* non-crystalline Ga2O3, Ga atom (neighbours O at 1.84, 1.87, 1.87 and 1.89 Å; nearest metal Ga at 3.09 Å; 4.93 Å from the defect) at an O vacancy holding one H (charge 0; as H on metal; the missing O was bonded to 3 Ga; nearest metals Ga at 1.9 Å, Ga at 2.0 Å, Ga at 3.0 Å, Ga at 3.0 Å and Ga at 3.0 Å): LAK on r²SCAN geometries (remark: a learned potential made the glass; this form is never the stable one in HSE06) spin-up minus spin-down s-electron count in the atomic PAW sphere 0.008 electrons, atomic p spin population (PAW sphere) 0.005 electrons, d-projected spin population within the atomic PAW sphere 0.001 electrons
* InGaZnO4 quenched into the amorphous state at 270 K ps⁻¹, In atom (neighbours O at 2.05, 2.13, 2.14, 2.15 and 2.27 Å; nearest metal Ga at 2.99 Å; 3.97 Å from the defect) at an O vacancy holding one H (charge 0; as H on metal; the missing O was bonded to 2 In and 1 Zn; nearest metals In at 1.8 Å, In at 2.0 Å, In at 2.6 Å, Ga at 3.2 Å and Ga at 3.3 Å): LAK on r²SCAN geometries (remark: a learned potential made the glass; this form is never the stable one in HSE06) spin-up minus spin-down s-electron count in the atomic PAW sphere 0.015 electrons, atomic p spin population (PAW sphere) 0.025 electrons, d-projected spin population within the atomic PAW sphere 0.012 electrons
* amorphous In-Ga-Zn oxide (In:Ga:Zn = 1:4:1), O atom (neighbours Ga at 1.83 Å (which has 4 O), Ga at 1.86 Å (3 O), Zn at 1.86 Å (4 O); 3.09 Å from the defect) at an O vacancy (charge +1; the missing O was bonded to 2 Ga and 1 Zn; nearest metals Zn at 1.8 Å, Ga at 1.8 Å, Ga at 2.3 Å, Zn at 3.5 Å and In at 3.6 Å): r2SCAN (remark: a learned potential made the glass; this form is never the stable one in HSE06) spin-up minus spin-down s-electron count in the atomic PAW sphere 0.007 electrons, atomic p spin population (PAW sphere) 0.050 electrons
* amorphous In-Ga-O with In:Ga = 1:1, In atom (neighbours O at 2.02, 2.15, 2.18, 2.18, 2.24 and 2.25 Å; nearest metal In at 3.13 Å; 5.2 Å from the defect) at an O vacancy holding one H (charge 0; as H on metal; the missing O was bonded to 3 Ga; nearest metals Ga at 1.8 Å, In at 2.0 Å, Ga at 2.7 Å, Ga at 3.3 Å and Ga at 3.4 Å): LAK on r²SCAN geometries (remark: a learned potential made the glass; this form is never the stable one in HSE06) spin-up minus spin-down s-electron count in the atomic PAW sphere 0.002 electrons, atomic p spin population (PAW sphere) 0.002 electrons, d-projected spin population within the atomic PAW sphere 0.001 electrons
* amorphous In-Ga-Zn-O (In:Ga:Zn = 4:1:1), O atom (neighbours Ga at 1.85 Å (which has 4 O), Zn at 2.00 Å (5 O), In at 2.24 Å (5 O); 2.35 Å from the defect) at an O vacancy holding one H (charge 0; as H on metal; the missing O was bonded to 3 In and 1 Ga; nearest metals In at 1.8 Å, In at 1.9 Å, In at 2.5 Å, In at 3.3 Å and In at 3.4 Å): r2SCAN (remark: a learned potential made the glass; it may ionize in a larger cell; this form is never the stable one in HSE06) spin-up minus spin-down s-electron count in the atomic PAW sphere 0.007 electrons, atomic p spin population (PAW sphere) 0.060 electrons
* amorphous In-Ga-Zn oxide (In:Ga:Zn = 1:2:1), O atom (neighbours Zn at 1.97 Å (which has 4 O), Zn at 2.00 Å (4 O), In at 2.14 Å (4 O), In at 2.21 Å (6 O); 3.53 Å from the defect) at an O vacancy holding one H (charge 0; as H on metal; the missing O was bonded to 2 In, 1 Ga and 1 Zn; nearest metals In at 1.7 Å, Zn at 1.9 Å, Ga at 2.5 Å, In at 2.7 Å and Zn at 3.9 Å): r2SCAN (remark: a learned potential made the glass; this form is never the stable one in HSE06) spin-up minus spin-down s-electron count in the atomic PAW sphere 0.003 electrons, atomic p spin population (PAW sphere) 0.026 electrons
* amorphous In-Ga-Zn-O (In:Ga:Zn = 2:1:2), In atom (neighbours O at 2.08, 2.08, 2.10 and 2.11 Å; nearest metal Zn at 3.23 Å; 4.71 Å from the defect) at an O vacancy (charge +1; the missing O was bonded to 1 In, 1 Ga and 1 Zn; nearest metals Ga at 1.7 Å, Zn at 1.9 Å, In at 2.1 Å, Zn at 3.3 Å and In at 3.4 Å): LAK on r²SCAN geometries (remark: a learned potential made the glass; this form is never the stable one in HSE06) spin-up minus spin-down s-electron count in the atomic PAW sphere 0.004 electrons, atomic p spin population (PAW sphere) 0.003 electrons, d-projected spin population within the atomic PAW sphere 0.001 electrons
* amorphous In-Ga-Zn-O (In:Ga:Zn = 2:1:3), Zn atom (neighbours O at 1.85, 1.93 and 1.99 Å; nearest metal Zn at 2.96 Å; 1.96 Å from the defect) at an O vacancy (charge +1; the missing O was bonded to 1 Ga and 2 Zn; nearest metals Ga at 1.7 Å, Zn at 2.0 Å, Zn at 2.1 Å, Zn at 3.0 Å and Ga at 3.5 Å): r2SCAN (remark: a learned potential made the glass; this form is never the stable one in HSE06) spin-up minus spin-down s-electron count in the atomic PAW sphere 0.009 electrons, atomic p spin population (PAW sphere) 0.015 electrons, d-projected spin population within the atomic PAW sphere 0.008 electrons
* amorphous In-Ga-Zn-O (In:Ga:Zn = 1:3:6), O atom (neighbours Ga at 1.87 Å (which has 3 O), Ga at 1.96 Å (5 O), Zn at 2.19 Å (4 O), In at 2.32 Å (6 O); 4.8 Å from the defect) at an O vacancy holding one H (charge 0; as H on metal; the missing O was bonded to 1 Ga and 3 Zn; nearest metals Ga at 1.8 Å, Zn at 1.9 Å, Zn at 2.2 Å, Zn at 2.7 Å and Zn at 3.3 Å): r2SCAN (remark: a learned potential made the glass; this form is never the stable one in HSE06) spin-up minus spin-down s-electron count in the atomic PAW sphere 0.005 electrons, atomic p spin population (PAW sphere) 0.051 electrons
* amorphous Ga-Zn-O with Ga:Zn = 1:2, Ga atom (neighbours O at 1.83, 1.85 and 1.88 Å; nearest metal Zn at 2.68 Å; 3.48 Å from the defect) with the most spin in its sphere at an O vacancy holding one H (charge 0; as H on metal; the missing O was bonded to 2 Ga and 2 Zn; nearest metals Ga at 1.8 Å, Zn at 2.6 Å, Zn at 2.8 Å, Zn at 3.3 Å and Ga at 3.4 Å): r2SCAN (remark: a learned potential made the glass; this form is never the stable one in HSE06) spin-up minus spin-down s-electron count in the atomic PAW sphere 0.075 electrons, atomic p spin population (PAW sphere) 0.102 electrons, d-projected spin population within the atomic PAW sphere 0.012 electrons
* amorphous In-Ga-O with In:Ga = 1:2, O atom (neighbours Ga at 1.89 Å (which has 4 O), Ga at 2.01 Å (5 O), In at 2.16 Å (5 O), In at 2.37 Å (3 O); 4.93 Å from the defect) at an O vacancy holding one H (charge 0; as H on metal; the missing O was bonded to 2 In and 1 Ga; nearest metals Ga at 1.6 Å, In at 2.2 Å, In at 2.7 Å, Ga at 3.1 Å and Ga at 3.4 Å): r2SCAN (remark: a learned potential made the glass; this form is never the stable one in HSE06) spin-up minus spin-down s-electron count in the atomic PAW sphere 0.009 electrons, atomic p spin population (PAW sphere) 0.051 electrons
* amorphous Ga-Zn-O with Ga:Zn = 5:1, O atom (neighbours Ga at 1.83 Å (which has 4 O), Ga at 1.88 Å (4 O), Ga at 1.94 Å (3 O); 2.7 Å from the defect) at an O vacancy (charge +1; the missing O was bonded to 3 Ga; nearest metals Ga at 1.8 Å, Ga at 1.9 Å, Ga at 2.9 Å, Zn at 3.7 Å and Ga at 3.7 Å): r2SCAN (remark: a learned potential made the glass; this form is never the stable one in HSE06) spin-up minus spin-down s-electron count in the atomic PAW sphere 0.010 electrons, atomic p spin population (PAW sphere) 0.043 electrons
* amorphous In-Ga-Zn-O (In:Ga:Zn = 2:1:1), In atom (neighbours O at 2.19, 2.20, 2.21, 2.21, 2.23 and 2.29 Å; nearest metal Zn at 3.25 Å; 3.28 Å from the defect) at interstitial H (charge 0; as H on metal; nearest metals Zn at 1.8 Å, Zn at 1.9 Å, In at 2.0 Å, Zn at 2.4 Å and Ga at 3.2 Å): HSE06 on r²SCAN geometries (remark: a learned potential made the glass; this form is never the stable one in HSE06) spin-up minus spin-down s-electron count in the atomic PAW sphere -0.001 electrons, atomic p spin population (PAW sphere) -0.001 electrons, d-projected spin population within the atomic PAW sphere 0.001 electrons
* amorphous In-Ga-O with In:Ga = 1:5, H atom (neighbours Ga at 1.61 Å (which has 4 O), Ga at 1.75 Å (4 O); nearest O at 2.38 and 2.44 Å) at an O vacancy holding one H (charge 0; as H on metal; the missing O was bonded to 3 Ga; nearest metals Ga at 1.6 Å, Ga at 1.9 Å, Ga at 2.3 Å, Ga at 3.4 Å and Ga at 3.6 Å): r2SCAN (remark: a learned potential made the glass; this form is never the stable one in HSE06) spin-up minus spin-down s-electron count in the atomic PAW sphere 0.003 electrons
* amorphous In-Zn-O with In:Zn = 1:2, O atom (neighbours Zn at 1.92 Å (which has 4 O), In at 2.20 Å (6 O), In at 2.28 Å (6 O), In at 2.31 Å (6 O); H at 2.24 Å; 2.24 Å from the defect) at interstitial H (charge 0; as H on metal; nearest metals Zn at 1.7 Å, Zn at 1.8 Å, In at 2.3 Å, In at 2.7 Å and Zn at 3.5 Å): r2SCAN (remark: a learned potential made the glass; this form is never the stable one in HSE06) spin-up minus spin-down s-electron count in the atomic PAW sphere 0.005 electrons, atomic p spin population (PAW sphere) 0.118 electrons
* amorphous In-Ga-Zn-O (In:Ga:Zn = 5:1:6), In atom (neighbours O at 2.00, 2.06, 2.09 and 2.13 Å; nearest metal Zn at 3.06 Å; 2.46 Å from the defect) at an O vacancy (charge +1; the missing O was bonded to 3 In and 1 Zn; nearest metals Zn at 1.8 Å, In at 2.3 Å, In at 2.5 Å, In at 2.8 Å and In at 2.9 Å): r2SCAN (remark: a learned potential made the glass; it may ionize in a larger cell; this form is never the stable one in HSE06) spin-up minus spin-down s-electron count in the atomic PAW sphere 0.004 electrons, atomic p spin population (PAW sphere) 0.003 electrons, d-projected spin population within the atomic PAW sphere 0.002 electrons
* amorphous Ga-Zn-O with Ga:Zn = 1:1, O atom (neighbours Ga at 1.87 Å (which has 4 O), Ga at 1.89 Å (3 O), Zn at 2.01 Å (5 O); 3.03 Å from the defect) at an O vacancy holding one H (charge 0; as H on metal; the missing O was bonded to 1 Ga and 3 Zn; nearest metals Zn at 1.7 Å, Zn at 2.0 Å, Ga at 2.2 Å, Zn at 2.7 Å and Ga at 3.3 Å): r2SCAN (remark: a learned potential made the glass; this form is never the stable one in HSE06) spin-up minus spin-down s-electron count in the atomic PAW sphere 0.011 electrons, atomic p spin population (PAW sphere) 0.115 electrons
* amorphous In-Zn-O with In:Zn = 5:1, O atom (neighbours Zn at 1.96 Å (which has 4 O), In at 2.14 Å (5 O), In at 2.20 Å (5 O), In at 2.30 Å (4 O); 4.06 Å from the defect) at an O vacancy (charge +1; the missing O was bonded to 3 In; nearest metals In at 2.3 Å, In at 2.4 Å, In at 2.8 Å, In at 3.0 Å and In at 3.2 Å): LAK on r²SCAN geometries (remark: a learned potential made the glass; it may ionize in a larger cell; this form is never the stable one in HSE06) spin-up minus spin-down s-electron count in the atomic PAW sphere 0.007 electrons, atomic p spin population (PAW sphere) 0.040 electrons
* amorphous In-Ga-Zn-O (In:Ga:Zn = 1:3:2), O atom (neighbours Ga at 1.90 Å (which has 3 O), Ga at 2.14 Å (5 O), In at 2.20 Å (5 O), In at 2.21 Å (5 O); 2.29 Å from the defect) at an O vacancy (charge +1; the missing O was bonded to 1 In, 1 Ga and 2 Zn; nearest metals Ga at 1.6 Å, Zn at 1.9 Å, Zn at 2.3 Å, In at 2.7 Å and Ga at 3.5 Å): HSE06 on r²SCAN geometries (remark: a learned potential made the glass; this form is never the stable one in HSE06) spin-up minus spin-down s-electron count in the atomic PAW sphere 0.006 electrons, atomic p spin population (PAW sphere) 0.048 electrons
* amorphous In-Ga-Zn-O (In:Ga:Zn = 5:1:3), O atom (neighbours Zn at 2.02 Å (which has 5 O), In at 2.15 Å (6 O), In at 2.22 Å (6 O), In at 2.22 Å (6 O); 2.43 Å from the defect) at interstitial H (charge 0; as H on metal; nearest metals Zn at 1.7 Å, In at 2.7 Å, In at 2.9 Å, Zn at 2.9 Å and In at 3.5 Å): HSE06 on r²SCAN geometries (remark: a learned potential made the glass; the structure isn't a minimum in HSE06; this form is never the stable one in HSE06) spin-up minus spin-down s-electron count in the atomic PAW sphere 0.006 electrons, atomic p spin population (PAW sphere) 0.098 electrons
* amorphous In-Ga-Zn-O (In:Ga:Zn = 1:1:2), O atom (neighbours Zn at 1.88 Å (which has 3 O), Zn at 1.90 Å (4 O), In at 2.07 Å (5 O); H at 2.27 Å; 2.27 Å from the defect) at an O vacancy holding two H (charge +1; as two H on metals; the missing O was bonded to 1 In and 3 Zn; nearest metals Zn at 1.8 Å, Zn at 2.1 Å, In at 2.1 Å, Zn at 2.6 Å and Zn at 3.5 Å): LAK on r²SCAN geometries (remark: a learned potential made the glass; this form is never the stable one in HSE06) spin-up minus spin-down s-electron count in the atomic PAW sphere 0.002 electrons, atomic p spin population (PAW sphere) 0.092 electrons
* amorphous Ga-Zn-O with Ga:Zn = 2:1, Zn atom (neighbours O at 1.91, 1.93, 1.94 and 2.03 Å; nearest metal Zn at 2.91 Å; 4.03 Å from the defect) at interstitial H (charge 0; as H on metal; nearest metals Zn at 1.7 Å, Zn at 1.8 Å, Zn at 2.1 Å, Ga at 3.3 Å and Ga at 3.5 Å): HSE06 on r²SCAN geometries (remark: a learned potential made the glass; this form is never the stable one in HSE06) spin-up minus spin-down s-electron count in the atomic PAW sphere -0.003 electrons, atomic p spin population (PAW sphere) -0.002 electrons, d-projected spin population within the atomic PAW sphere 0.008 electrons
* amorphous In-Ga-Zn-O (In:Ga:Zn = 4:2:3), In atom (neighbours O at 2.07, 2.07, 2.10 and 2.16 Å; nearest metal In at 3.09 Å; 2.15 Å from the defect) at an O vacancy (charge +1; the missing O was bonded to 2 In and 1 Zn; nearest metals In at 2.0 Å, Zn at 2.1 Å, In at 2.2 Å, Ga at 3.5 Å and In at 3.5 Å): r2SCAN (remark: a learned potential made the glass; it may ionize in a larger cell; this form is never the stable one in HSE06) spin-up minus spin-down s-electron count in the atomic PAW sphere 0.035 electrons, atomic p spin population (PAW sphere) 0.018 electrons, d-projected spin population within the atomic PAW sphere 0.006 electrons
* amorphous In-Ga-Zn-O (In:Ga:Zn = 1:1:4), In atom (neighbours O at 2.16, 2.17, 2.20, 2.20, 2.21 and 2.35 Å; nearest metal Ga at 3.01 Å; 4.17 Å from the defect) at an O vacancy (charge +1; the missing O was bonded to 1 In and 3 Zn; nearest metals Zn at 1.7 Å, Zn at 1.9 Å, In at 2.1 Å, Zn at 2.5 Å and Ga at 3.6 Å): LAK on r²SCAN geometries (remark: a learned potential made the glass; it may ionize in a larger cell; this form is never the stable one in HSE06) spin-up minus spin-down s-electron count in the atomic PAW sphere 0.001 electrons, atomic p spin population (PAW sphere) 0.000 electrons, d-projected spin population within the atomic PAW sphere 0.000 electrons
* amorphous Ga-Zn-O with Ga:Zn = 1:5, Zn atom (neighbours O at 1.95, 1.98, 2.03 and 2.13 Å; nearest metal Zn at 2.87 Å; 3.05 Å from the defect) at an O vacancy (charge +1; the missing O was bonded to 4 Zn; nearest metals Zn at 1.8 Å, Zn at 2.3 Å, Zn at 2.5 Å, Zn at 2.7 Å and Zn at 3.1 Å): HSE06 on r²SCAN geometries (remark: a learned potential made the glass; it may ionize in a larger cell; this form is never the stable one in HSE06) spin-up minus spin-down s-electron count in the atomic PAW sphere 0.007 electrons, atomic p spin population (PAW sphere) 0.006 electrons, d-projected spin population within the atomic PAW sphere 0.004 electrons
* amorphous In-Ga-Zn oxide (In:Ga:Zn = 3:2:1), O atom (neighbours Ga at 1.83 Å (which has 4 O), In at 2.09 Å (4 O), In at 2.12 Å (5 O); 2.57 Å from the defect) at an O vacancy holding one H (charge 0; as H on metal; the missing O was bonded to 3 In; nearest metals In at 2.0 Å, In at 2.3 Å, In at 2.5 Å, In at 3.0 Å and In at 3.5 Å): r2SCAN (remark: a learned potential made the glass; it may ionize in a larger cell; this form is never the stable one in HSE06) spin-up minus spin-down s-electron count in the atomic PAW sphere 0.005 electrons, atomic p spin population (PAW sphere) 0.032 electrons
* amorphous In-Ga-O with In:Ga = 2:1, In atom (neighbours O at 2.11, 2.13, 2.13 and 2.19 Å; nearest metal In at 3.25 Å; 2.06 Å from the defect) with the most spin in its sphere at an O vacancy (charge +1; the missing O was bonded to 4 In; nearest metals In at 2.1 Å, In at 2.1 Å, In at 2.4 Å, In at 2.4 Å and Ga at 3.8 Å): HSE06 on r²SCAN geometries (remark: a learned potential made the glass; it may ionize in a larger cell) spin-up minus spin-down s-electron count in the atomic PAW sphere 0.066 electrons, atomic p spin population (PAW sphere) 0.043 electrons, d-projected spin population within the atomic PAW sphere 0.010 electrons
* amorphous In-Ga-Zn-O (In:Ga:Zn = 3:1:2), O atom (neighbours Ga at 1.86 Å (which has 4 O), Ga at 1.88 Å (4 O), Ga at 1.89 Å (3 O); 3.09 Å from the defect) at an O vacancy holding one H (charge 0; as H on metal; the missing O was bonded to 3 In and 1 Ga; nearest metals Zn at 1.7 Å, Ga at 1.8 Å, In at 2.5 Å, Zn at 2.9 Å and Zn at 3.5 Å): HSE06 on r²SCAN geometries (remark: a learned potential made the glass; this form is never the stable one in HSE06) spin-up minus spin-down s-electron count in the atomic PAW sphere 0.007 electrons, atomic p spin population (PAW sphere) 0.042 electrons